First-principles data

Formula	Symmetry	Case	Functional	Remark	Result
amorphous indium gallium zinc oxide with an atomic ratio of In:Ga:Zn = 1:2:1	-	O atom (bonded to 2 In, 1 Ga and 1 Zn; 3.06 Å from the defect) at interstitial H (charge -1; as a hydroxyl; nearest metals Ga at 2.5 Å, In at 2.7 Å, In at 3.0 Å, Ga at 3.1 Å and Zn at 3.1 Å)	r2SCAN	not checked against measurements; a learned potential made the glass; it may ionize in a larger cell; metals trap two of the electrons, and in HSE06 such forms are almost never as stable as charge +1; without the cell's charged background, about 0.2 eV higher per unit of positive charge; with the core hole its sign may differ	initial-state contribution to the O 1s binding energy shift from the average over O atoms in the defect-free film 0.03 eV; O 1s binding energy shift without final-state effects, relative to the same atom in the absence of the defect 0.01 eV
reaction Mo((CH3)3CN)2(N(CH3)2)2* + H* → Mo((CH3)3CN)2(N(CH3)2)* + HN(CH3)2* on Mo/Si-terminated tetragonal MoSi2(110)	-	-	harmonic transition-state theory on r²SCAN+rVV10//rev-vdW-DF2	the same calculation in rev-vdW-DF2 missed its lab check on barriers	log10 of the forward rate constant in site⁻¹ s⁻¹ at 200 °C and unit coverages 3.2; log10 of the forward rate constant in site⁻¹ s⁻¹ at 300 °C and unit coverages 5.2; log10 of the forward rate constant in site⁻¹ s⁻¹ at 400 °C and unit coverages 6.5; log₁₀(k_−1/s⁻¹), reverse step, per site with θ = 1 for each reacting adsorbate, T = 300 °C -7.2
reactant complex of the gas-phase abstraction Ti(CH3CH(CH3)O)4 + H → Ti(CH3CH(CH3)O)3(CH3C(CH3)O) + H2	-	multiplicity: doublet	PBE0-D3(BJ)//ωB97X-D3(BJ)	not checked against measurements	ΔH_298 with respect to the isolated reactants -1.9 kJ/mol
amorphous SiO2 with 4.1 Si-CH3 per nm²	-	etch step (*O)2Si(CH3)2 + HF(g) + NH3(g) → (*O)SiF(CH3)2 + *OH + NH3(g) (HF breaking the Si-O back bond, with NH3 as the proton's relay), at the Si that starts bonded to O at 1.64, O at 1.65, C at 1.84 and C at 1.85 Å, whose 1.64 Å bond breaks, 1.45 nm² cell	r²SCAN+rVV10	this method missed its lab check on barriers; may include the release of crowding strain; one patch of a glass that a learned potential made; one site of one small amorphous model	activation energy from the adsorbed state 0.81 eV; barrier height relative to the separated reactants -0.41 eV; energy barrier for the back reaction from the adsorbed product complex 0.74 eV
gaseous Rh(OOH)F5	-	-	ωB97M-V//ωB97X-D3(BJ)	spin-contaminated; a ground state's spin is unsure; a species has a lower, rearranged form	2S+1 (ground state) 2
polar-face SiO2/4H-SiC structure with one Si atom near the interface replaced by P	-	SiO2 on carbon-face (000-1) 4H-SiC, site in the SiC 1.4 Å away from interface 2, with 4 nearest-neighbour C	HISS	one site in one model; one charge is only metastable; the same calculation in HSE06 missed its lab check	Et − Ev (+1/-1), 4H-SiC 4.38 eV
m-HfO2(-111) (hydroxylated, terminal OH 2.3/nm², bridging OH 2.3/nm²)	-	ordered monolayer of the silanetriol C12H28O3Si (O-H* + R-Si(OH)3 → O-Si(OH)2R* + H2O, R = dodecyl), 1-molecule cell, 2.29 molecules/nm²	optB88-vdW on rev-vdW-DF2 geometries	not checked against measurements; the silanes aren't cross-linked; protons moved, so the layer isn't quite the equation's product; includes a rearrangement of the surface	SAM formation energy per molecule vs the unfunctionalized surface and gas-phase precursor (negative if exothermic) -2.93 eV
a-Ga-Zn-O (cation ratio Ga:Zn = 5:1)	-	O atom (bonded to 2 Ga and 1 Zn at 1.82 to 1.99 Å), melt-quench model no. 5, without defects	r2SCAN	such values missed their lab check; a learned potential made the glass	¹⁷O quadrupole coupling C_Q (eQV_zz/h) 5.57 MHz; η (EFG) 0.55
P substituting for Co at the coincidence interface of Si-terminated CoSi2(111) with bcc Ta(110)	-	one impurity atom per 1.22 nm², near-coincidence match of 5:8 surface cells, in-plane rotation 24.7°, misfit accommodated by straining the tantalum 0.5% and -1.5%	r2SCAN	not checked against measurements; an idealized interface, with no sites tried inside the Ta	solute binding energy at the most stable site relative to a substitutional site in bulk CoSi2, negative if bound 0.24 eV
the aqueous cleavage of the Ge-H bond of GeH(SiH3)(OH)-H (a cluster model of SiGe) by OH⁻	-	3 further explicit waters, etchant at 1 mol/L, associative path	DLPNO-CCSD(T)/CBS//B3LYP-D4 plus ωB97M-V/SMD solvation	this method missed its lab check; the change with temperature is unreliable; rough, as its top isn't a saddle; ωB97M-V's barriers for Ge and SiGe are far above those from measured etch rates	log10 k (Eyring, per bond, k in s⁻¹, 80 °C, 1 M etchant) -4.7
C	Fd-3m	Mg on C's site next to interstitial H, in its lowest form at each charge	HSE06	-	P_min (q = 0), lowest principal value of the elastic dipole tensor Pij (P > 0 for expansion) 26.7 eV; intermediate principal elastic dipole component, charge 0 (sign convention: positive = expansive) 40.3 eV; largest principal value of the elastic dipole tensor in charge state 0 (positive for lattice expansion) 44.5 eV
Si–N bond-breaking reaction of Si(NHSiH3)2(NH2)-NHSiH3 (a cluster representing silicon nitride) with HF and H3PO4 in water	-	3 additional explicit water molecules, 1 M preassociated etchant, associative pathway	r²SCAN-D4/SMD//B3LYP-D4	this method missed its lab check	relative free energy of the product complex (PC) at 25 °C, with the sum of the isolated reactants set to zero -94.2 kJ/mol
hydrogen interstitial (H_i) in a-In-Ga-Mg-O with In:Ga:Mg = 1:1:1	-	averaged over sites	DD-PBE0	a learned potential made the glass; not checked against measurements; some of its traps are shallow in r2SCAN, and may ionise in a larger cell	E_CBM - E(+/-) 0.20 eV; CTL (+1/-1) depth from the CBM, including any downhill hop at each charge 0.15 eV
Ga2O3 in the amorphous state	-	Ga atom (bonded to 5 O at 1.88 to 2.02 Å), melt-quench model no. 8, without defects	HSE06 on r²SCAN geometries	such values missed their lab check; a learned potential made the glass; the sign means little, as η is near 1	NQCC C_Q for Ga-71 12.9 MHz
gaseous InMe3(NHMe2)	-	name: (dimethylamine)trimethylindium	binary-encounter-Bethe (BEB) theory on G0W0 levels//ωB97X-D3(BJ)	not checked against measurements	Maxwellian EII rate coefficient at kT_e = 2 eV 8.2e-16 m³/s; Maxwellian EII rate coefficient at kT_e = 3 eV 5.8e-15 m³/s; Maxwellian EII rate coefficient at kT_e = 5 eV 3.4e-14 m³/s; Maxwellian EII rate coefficient at kT_e = 10 eV 1.7e-13 m³/s
a-In-Zn-O (cation ratio In:Zn = 2:1)	-	In atom (bonded to 5 O at 2.05 to 2.27 Å), melt-quench model no. 8, without defects	r2SCAN	such values missed their lab check, which had only other elements; a learned potential made the glass	C_Q (e²qQ/h) of ¹¹⁵In 182 MHz; η (EFG) 0.83